{"formula": "attack by H2O2, with retention of its O–O bond, that ruptures the V–O bond of a VO(OH)2-OVO(OH)2 cluster representing V2O5 in aqueous medium", "case": "3 additional explicit H₂O, etchant at 1 mol L⁻¹, path starting with binding of the new group at the metal center", "xc": "r2SCAN-D4/SMD//B3LYP-D4", "remark": "this method missed its lab check; includes the metal's uptake of water; the metal may hold too few waters; forms with a further bridge, which can be much lower, were left out", "Gibbs energy of the 2nd intermediate with respect to the infinitely separated reactants at 25 °C (bond retained, new group other than water coordinated to the metal) [kJ mol⁻¹]": -8.1, "ΔG‡ for H transfer via TS3 measured from the separated reactants at 25 °C [kJ mol⁻¹]": 6.9}